Simulation summary

Calculations on NaAlPH [P63mc] (at 5 GPa) with r2SCAN0 yield a theoretical minimum direct energy gap of 4.786 eV. With DD-r2SCANH, we obtain for TiPtO4 [I4_1md] a theoretical minimum direct energy gap of 2.170 eV. With PBEsol, we obtain for YCd2SbO6 [R3] (+1.5% shear, axes [0001] and [11-20]) a theoretical minimum direct energy gap of 1.852 eV. Calculations on CdZn5S4Se2 [P3m1] (external pressure of 0.5 GPa) with HSE06 yield a theoretical minimum direct energy gap of 2.526 eV. With r2SCAN+rVV10, we obtain for Sn2Bi2STe4 [R3m] a theoretical minimum direct energy gap of 0.550 eV. Calculations on MgZn2Al2O6 [R3m] with HISS yield a theoretical minimum direct energy gap of 5.070 eV. With HSE06+D3(BJ), we obtain for pyrophyllite dehydroxylate (Al2Si4O11) ((001)-plane biaxial strain: +2.25%, cell clamped out of plane) a theoretical minimum direct energy gap of 6.014 eV, an E(ε) − E(0) of 12.83 meV/atom and a ⟨σ∥⟩ (tension positive) of 7.385 GPa. With HSE06, we obtain for R-phase BiFeO3 a theoretical minimum direct energy gap of 3.362 eV and a maximum local spin moment of 4.121 μ_B. As measured, it has an ordered moment of 3.75 μB (R3c, for Fe). Calculations on Ba3AlO4F [I4/mcm] with DD-r2SCANH yield a theoretical minimum direct energy gap of 6.862 eV. Calculations on BaSrBi2O2Se3 [Cm] with PBEsol yield a theoretical minimum direct energy gap of 1.260 eV. With HSEsol, we obtain for HfZr2Co3Zn3In3 [Imm2] a theoretical minimum direct energy gap of 0.373 eV. Calculations on In5Sb3S3 [Pmm2] (at the lattice parameters of In5Sb3Se3) with CAM-B3LYP yield a theoretical minimum direct energy gap of 2.789 eV.